optB86b-vdW on r²SCAN geometries run on hexagonal TaN (No. 187), vacancy-assisted osmium migration, occupying the Ta lattice site, associated with a missing Ta atom (remark: not checked against measurements) finished: solute-vacancy binding energy (positive if they attract) = 1.68 eV